Computed values

We ran r²SCAN+rVV10 on a (001)-oriented surface of orthorhombic PbCsBr₃ (outermost layer Br, subsurface Cs) and found that its surface energy is 0.24 J/m2.
We ran r²SCAN+rVV10 on a (101̄0)-oriented surface of FeTm₆Sb₂ [P6̄2m, hexagonal] (outermost layer Tm, subsurface Sb) and found that its surface energy is 1.14 J/m2.